First-principles data

Within RPBE//rev-vdW-DF2, the reaction Mo((CH3)3CN)2(N(CH3)2)2* → Mo((CH3)3CN)2(N(CH3)2)* + N(CH3)2* on Mo(110) precovered with 9.1 O per nm² (lateral cell area: 1.75 nm²) (remark: the saddle has no imaginary mode on a rigid slab; the top lies below the separated reactants or products) is found to have an E$_{TS}$ − E(gas-phase reactant) of 1.40 eV and a transition-state destabilization relative to the clean surface, both energies referenced to the gas (positive = less stable) of 1.19 eV.
the reaction Ru(dmbd)(CO)3* → Ru(dmbd)(CO)2* + CO* on Ru(0001) precovered with 1.3 dmbd per nm² (1.59 nm² cell, dmbd: 2,3-dimethylbutadiene) was studied in optB88-vdW//rev-vdW-DF2 (remark: the same calculation in rev-vdW-DF2 missed its lab check on clean surfaces' barriers), where its E$_{TS}$ − E(gas-phase reactant) equals -3.58 eV and its transition-state destabilization relative to the clean surface, both energies referenced to the gas (positive = less stable) equals -0.22 eV.